crystal & space group & theory & result \\
\hline
Cu2PuO6 & #2 & r2SCAN+U+rVV10 & ΔE_hull 170 meV per atom; ρ_calc 7.35 g/cc; formation energy per atom including spin-orbit coupling -1.461 eV atom⁻¹ \\
Tl2AcScTe4 & #10 & r2SCAN+rVV10 & electric field gradient (EFG) V_zz at scandium nuclei -0.79 ×10²¹ V/m²; η of the EFG at Sc 0.90; Sc quadrupolar coupling constant C_Q (absolute value) 4.18 MHz; highest-frequency Sc NQR line 0.817 MHz; electric field gradient (EFG) V_zz at actinium nuclei -7.56 ×10²¹ V/m²; η of the EFG at Ac 0.54 \\
BaMnH9 & #194 & r2SCAN + SOC & VB spin splitting 0.00 meV; k-linear spin-splitting coefficient of the valence band 0.00 eV Å; spin-splitting energy ΔE (CB) 0.00 meV; CB spin-splitting coefficient α 0.00 eV Å \\
Ga2AlTe3 & #12 & r2SCAN+rVV10 shifted to the HSE06 gap & static refractive index n(0) 2.91; ε_∞ 8.45; n(589 nm) 3.33; birefringence in the long-wavelength limit 0.067; birefringence Δn at 589 nm 0.095; direct optical absorption onset E_onset at 1 μm⁻¹ 1.97 eV \\
N2S3O2 & #15 & r2SCAN+rVV10 & m*_DOS (electrons) 6.0 mₑ; N_C (300 K) 3.7e+20 cm⁻³; energy separation between the two lowest conduction bands 0.36 eV; m_h 1.7 mₑ; m_dh* 1.8 mₑ; effective valence band density of states (300 K) 6.1e+19 cm⁻³ \\
LaNi2Sn2 & #11 & r2SCAN & λ at the reflectance dip 410 nm; dip reflectivity R_dip 37 % \\
Nb2VRu & P4/mmm & r2SCAN & volume 15.7 Å3/atom \\
CsK2CdBr5 & I4/mcm & r2SCAN+rVV10 shifted to the HSE06 gap & direct optical absorption onset E_onset at 1 μm⁻¹ 4.23 eV; calculated blueshift of the absorption onset from the bandgap 0.20 eV; direct optical absorption onset E_onset at 10 μm⁻¹ 5.00 eV; direct optical absorption coefficient α at λ = 589 nm 0.00 per μm; maximum theoretical PV efficiency for a 0.5-micrometer-thick absorber (direct absorption only) 0.0 % \\